Task: estimate the DFT-r2SCAN result for a neutral H interstitial in MgCu4Sn (space group F-43m) (24-atom cell).
Answer: largest displacement of a host atom 0.141 angstrom

Q: What does optB88-vdW give for a two-dimensional (2D) nanosheet of Sn$_{2}$SSe$_{3}$ (space group No. 7) (2 monolayers) (remark: doubtful)?
A: The IP is 6.2 eV.

Q: What does DFT-PBEsol give for a neutral Si vacancy (site 4 of 8) in GeSi15 (space group Amm2) (32-atom cell, Ge-rich)?
A: The ΔE$_{f}$ is 3.3 eV.

Q: What does WC give for P replacing N (P$_{N}$) in KCNS (space group No. 57) (substitution level 1/8) (remark: doubtful: it includes the strain energy of another functional's geometry)?
A: The substitution energy E$_{sub}$ is 1.9 eV.